[SG4] niobium titanium carbide NbTi5C6 in P-3m1, neutral V_{C} (site 1 of 3), 48-atom cell: mean density of states in a window of roughly ±0.4 eV centred on EF = 0.260 states/eV per atom